Sb$_8$Se$_3$ (space group #12), neutral vacant antimony site (site 1 of 4), 44-atom simulation cell by rVV10 => electronic DOS in a window of about ±0.4 eV centered on the Fermi energy 0.265 states/eV per atom
Ta$_2$NbSi$_2$ (space group #127), scandium replacing niobium, 1 of 6 replaced by PET-OMat-S (machine-learned potential) => ΔE$_{sub}$ -0.16 eV